Calculated properties

ωB97M-V//ωB97X-D3(BJ) run on GeH(NH₂) → Ge(NH₂) + H (gas phase) (remark: not checked against measurements) finished: bond dissociation energy at 0 K = 2.92 eV
ωB97M-V//ωB97X-D3(BJ) run on the gas-phase dissociation BCl2(NMe3) → BCl2 + NMe3 (remark: not checked against measurements) finished: bond dissociation energy at 0 K = 1.43 eV
ωB97M-V//ωB97X-D3(BJ) run on CHI₂ → CHI + I (gas phase) (remark: not checked against measurements; a ground state's spin is unsure) finished: bond dissociation energy at 0 K = 2.41 eV
CCSD(T)//ωB97X-D3(BJ) run on gas-phase dissociation SiF2(NHMe) → SiF2 + NHMe (remark: not checked against measurements) finished: bond dissociation energy at 0 K = 2.27 eV
PBE0-D3(BJ)//ωB97X-D3(BJ) run on the gas-phase dissociation Si(iBu)F3 → SiF3 + iBu (remark: not checked against measurements) finished: bond dissociation energy at 0 K = 4.06 eV
PBE0-D3(BJ)//ωB97X-D3(BJ) run on the gas-phase dissociation CdO → Cd + O (remark: not checked against measurements; the neutral has a lower form) finished: bond dissociation energy at 0 K = 0.84 eV
PBE0-D3(BJ)//ωB97X-D3(BJ) run on gas-phase dissociation InMe2(OPh) → InMe(OPh) + CH3 (remark: not checked against measurements) finished: bond dissociation energy at 0 K = 2.57 eV
ωB97M-V//ωB97X-D3(BJ) run on gas-phase dissociation AsMe2(NHMe) → AsMe(NHMe) + CH3 (remark: not checked against measurements) finished: bond dissociation energy at 0 K = 2.60 eV
PBE0-D3(BJ)//ωB97X-D3(BJ) run on the gas-phase dissociation CHF2CF2 → C2F4 + H, parent molecule: 1,1,2,2-tetrafluoroethyl radical (remark: not checked against measurements) finished: bond dissociation energy at 0 K = 2.12 eV
PBE0-D3(BJ)//ωB97X-D3(BJ) run on the gas-phase dissociation Hacac → CH3C(CH)OH + CH3CO, parent molecule: acetylacetone (enol) (remark: not checked against measurements) finished: bond dissociation energy at 0 K = 4.75 eV
PBE0-D3(BJ)//ωB97X-D3(BJ) run on the gas-phase dissociation MoCp2Me → MoCp2 + CH3 (remark: not checked against measurements) finished: bond dissociation energy at 0 K = 1.73 eV
B2GP-PLYP-D3(BJ)//ωB97X-D3(BJ) run on gas-phase dissociation HfF(NMe2)3 → Hf(NMe2)3 + F (remark: not checked against measurements) finished: bond dissociation energy at 0 K = 7.10 eV
r²SCAN-D4//ωB97X-D3(BJ) run on dissociation of gaseous Ni(CO)₃ into Ni(CO)₂ and CO (remark: not checked against measurements) finished: bond dissociation energy at 0 K = 1.71 eV
CCSD(T)//ωB97X-D3(BJ) run on gas-phase dissociation BMeI → BI + CH3 (remark: not checked against measurements) finished: bond dissociation energy at 0 K = 2.84 eV
B2GP-PLYP-D3(BJ)//ωB97X-D3(BJ) run on (CH₂SiH₃)₂ → SiH₃CHCH₂SiH₃ + H (gas phase), parent molecule: 1,4-disilabutane (remark: not checked against measurements) finished: bond dissociation energy at 0 K = 3.93 eV
PBE0-D3(BJ)//ωB97X-D3(BJ) run on the gas-phase dissociation GaMe(CF3) → Ga(CF3) + CH3 (remark: not checked against measurements) finished: bond dissociation energy at 0 K = 1.37 eV
B2GP-PLYP-D3(BJ)//ωB97X-D3(BJ) run on the gas-phase dissociation 1-C4H8 → CH2CHCH2CH2 + H, parent molecule: 1-butene (remark: not checked against measurements) finished: bond dissociation energy at 0 K = 4.20 eV
ωB97M-V//ωB97X-D3(BJ) run on dissociation of gaseous TaO(OH) into TaO and OH (remark: not checked against measurements; spin-contaminated) finished: bond dissociation energy at 0 K = 4.99 eV
B2GP-PLYP-D3(BJ)//ωB97X-D3(BJ) run on the gas-phase dissociation Ru(CO)4(CNMe) → Ru(CO)3(CNMe) + CO, CNMe: methyl isocyanide (remark: not checked against measurements) finished: bond dissociation energy at 0 K = 1.42 eV
PBE0-D3(BJ)//ωB97X-D3(BJ) run on the gas-phase dissociation InCl2(NiPr2) → InCl2 + NiPr2 (remark: not checked against measurements) finished: bond dissociation energy at 0 K = 2.27 eV
r²SCAN-D4//ωB97X-D3(BJ) run on gas-phase dissociation Ru(allyl)Cl(CO)3 → Ru(allyl)Cl(CO)2 + CO (remark: not checked against measurements) finished: bond dissociation energy at 0 K = 1.63 eV
ωB97M-V//ωB97X-D3(BJ) run on gas-phase dissociation PtHMe3 → PtHMe2 + CH3 (remark: not checked against measurements) finished: bond dissociation energy at 0 K = 1.78 eV
B2GP-PLYP-D3(BJ)//ωB97X-D3(BJ) run on the gas-phase dissociation Mo(CO)6 → Mo(CO)5 + CO (remark: not checked against measurements) finished: bond dissociation energy at 0 K = 1.76 eV
B2GP-PLYP-D3(BJ)//ωB97X-D3(BJ) run on gas-phase dissociation Ni(EtCp)F → NiF + EtCp (remark: not checked against measurements) finished: bond dissociation energy at 0 K = 3.14 eV